Simulation summary

SnAt2, sheet | LDA (VWN) | calculated smallest direct gap 1.956 eV
SrH2S2, 2D form, bilayer, 180° twist, H on top of S | HSE06+D3 | calculated smallest direct gap 4.867 eV | binding energy of the two layers 0.157 J/m²
boron monoselenide (BSe), 2D form | DFT (LDA) | calculated smallest direct gap 3.225 eV
NbS2H, 2D form, parallel bilayer, S-on-S stacking | DFT (LDA) | calculated smallest direct gap 2.382 eV
GaAlSeS, sheet, two layers, parallel, Se over Se | HISS | calculated smallest direct gap 3.299 eV
gallium(II) selenide (GaSe), 2D form, 2L, θ = 180°, Se atop Se | HSE06+D3 | calculated smallest direct gap 2.503 eV | binding energy of the two layers 0.136 J/m²
GaTeSiAs, sheet, two layers, parallel, Te over Te | r2SCAN+D3(BJ) | calculated smallest direct gap 1.048 eV
nickel dioxide (NiO2), 2D form, bilayer, parallel stacking, O above subsurface O | LDA (VWN) | calculated smallest direct gap 1.332 eV
VSe2H, 2D form, 2L, θ = 180°, Se atop Se | DFT-r2SCAN | calculated smallest direct gap 1.965 eV
PbAt2, 2D form, bilayer, 180° twist, At on top of Pb | HISS+SOC | calculated smallest direct gap 1.165 eV